Simulation summary

When the BaCu$_{2}$Sb$_{2}$ (1 0 1) surface (#139) (outermost layer Sb, subsurface Cu, Ba and Sb) is calculated with DFT (r2SCAN), the surface energy γ is 0.64 J/m².
We ran r²SCAN+rVV10 on the monoclinic TaTe$_{2}$ (2 0 -1) surface (#12) (outermost layer Te, subsurface Te and Te) and found that its surface energy γ is 0.22 J/m².
When the Au$_{4}$SnSb$_{3}$ (1 1 0) surface (#221) (outermost layer half a plane of Au$_{2}$Sb$_{2}$, subsurface Au$_{2}$SnSb) is calculated with DFT (r2SCAN), the surface energy γ is 0.56 J/m².
We ran r²SCAN+rVV10 on the C$_{12}$H$_{12}$HoNaO$_{12}$ (0 2 1) surface (#20) (outermost layer HO (out of CHO$_{2}$), subsurface O, half a plane of O, CO (out of CHO$_{2}$) and C$_{2}$H$_{2}$) and found that its surface energy γ is 0.53 J/m².
We ran r²SCAN+U on the Mg$_{2}$Ni$_{3}$O$_{8}$ (1 0 0) surface (#12) (outermost layer Mg, subsurface 4 O) and found that its surface energy γ is 0.88 J/m².
When the Cd$_{3}$BeS$_{4}$ (1 0 2) surface (#121) (outermost layer S, subsurface Cd$_{3}$BeS$_{2}$) is calculated with DFT (r2SCAN), the surface energy γ is 0.48 J/m².
When the Y$_{3}$RhSi$_{2}$ (0 0 1) surface (#62) (outermost layer Y, subsurface Si) is calculated with DFT (r2SCAN), the surface energy γ is 1.20 J/m².
We ran DFT (r2SCAN) on the fcc Rh (1 1 1) surface (outermost layer Rh, subsurface Rh) and found that its surface energy γ is 2.27 J/m².
We ran DFT (r2SCAN) on the Gd$_{2}$HfO$_{5}$ (1 1 0) surface (#63) (outermost layer 3 O, subsurface Hf) and found that its surface energy γ is 0.83 J/m².
When the (010) surface of Cu2MnGeSe4 (Pmn21) (ending in 2 Se over 2 Cu) is calculated with DFT (r2SCAN), the surface energy γ is 0.21 J/m².
We ran DFT (r2SCAN) on the Y$_{6}$Ru$_{2}$In (1 0 0) surface (#71) (outermost layer Y, subsurface Y and Y$_{2}$Ru$_{2}$In) and found that its surface energy γ is 0.98 J/m².
When the wurtzite GaN (21-30) surface (#186) (outermost layer GaN, subsurface GaN) is calculated with DFT (r2SCAN), the surface energy γ is 1.97 J/m².
We ran DFT (r2SCAN) on the YCoGa (0 0 1) surface (#62) (outermost layer Y, subsurface Ga) and found that its surface energy γ is 1.68 J/m².
When the α-MoGe$_{2}$ (1 0 2) surface (outermost layer Ge, subsurface Ge and Ge) is calculated with DFT (r2SCAN), the surface energy γ is 1.62 J/m².
When the Pr$_{3}$AlN (1 1 1) surface (#221) (outermost layer half a plane of N, subsurface Pr$_{3}$Al) is calculated with r²SCAN+rVV10, the surface energy γ is 1.44 J/m².
When the BaSnSb$_{2}$ (1 1 0) surface (#140) (outermost layer half a plane of Ba, subsurface Sb) is calculated with r²SCAN+rVV10, the surface energy γ is 0.60 J/m².
We ran DFT (r2SCAN) on the BaZnSi (10-12) surface (#194) (outermost layer ZnSi, subsurface 2 Ba) and found that its surface energy γ is 0.72 J/m².
We ran DFT (r2SCAN) on the Y$_{2}$Cu(SO$_{4}$)$_{2}$(TeO$_{3}$)$_{2}$ (0 1 0) surface (#2) (outermost layer O, subsurface O and Te) and found that its surface energy γ is 0.35 J/m².
We ran DFT (r2SCAN) on the (100) surface plane of potassium permanganate (KMnO4) (Pnma, No. 62) (top layer KO, then O) and found that its surface energy γ is 0.22 J/m².
When the (101) surface of GdTl (P4/mmm) (ending in GdTl over GdTl) is calculated with DFT (r2SCAN), the surface energy γ is 0.86 J/m².
When the (10-10) surface of Pr2Co2I (P63/mmc) (ending in Co2I over 4 Pr) is calculated with r²SCAN+rVV10, the surface energy γ is 1.19 J/m².
When the (101) surface of ZrMoN2 (Pnma) (ending in Zr over N) is calculated with DFT (r2SCAN), the surface energy γ is 2.13 J/m².
When the MoTe$_{2}$ (0001) surface (#187) (outermost layer Te, subsurface Mo, Te, Te, Mo, Te and Te) is calculated with r²SCAN+rVV10, the surface energy γ is 0.12 J/m².
We ran DFT (r2SCAN) on the Mg$_{4}$ZrAg (1 0 1) surface (#123) (outermost layer Mg, subsurface Mg and ZrAg) and found that its surface energy γ is 1.23 J/m².
We ran DFT (r2SCAN) on the CaNi$_{2}$Si (0001) surface (#194) (outermost layer half a plane of Ca, subsurface Ni) and found that its surface energy γ is 1.24 J/m².
When the K$_{2}$NaInSb$_{2}$ (1 1 0) surface (#64) (outermost layer K, subsurface Sb and Na) is calculated with r²SCAN+rVV10, the surface energy γ is 0.49 J/m².
We ran DFT (r2SCAN) on the CoMn$_{4}$O$_{8}$ (0 0 1) surface (#12) (outermost layer half a plane of Mn, subsurface 4 O) and found that its surface energy γ is 0.80 J/m².
We ran DFT (r2SCAN) on the (010) surface of Ag2GeS3 (Cc) (ending in S over GeS) and found that its surface energy γ is 0.38 J/m².
We ran DFT (r2SCAN) on the (010) surface of CrRu6Al5 (Cmmm) (ending in Ru2Al2 over CrRu2Al) and found that its surface energy γ is 2.42 J/m².
We ran DFT (r2SCAN) on the PtZn$_{2}$Ga (0001) surface (#194) (outermost layer Zn, subsurface PtGa) and found that its surface energy γ is 1.04 J/m².
When the HfNi$_{3}$ (10-11) surface (#166) (outermost layer half a plane of Ni, subsurface 2 Ni and Ni) is calculated with DFT (r2SCAN), the surface energy γ is 2.55 J/m².
When the LaOs$_{2}$B$_{2}$ (0 0 1) surface (#70) (outermost layer Os, subsurface LaB$_{2}$) is calculated with DFT (r2SCAN), the surface energy γ is 2.26 J/m².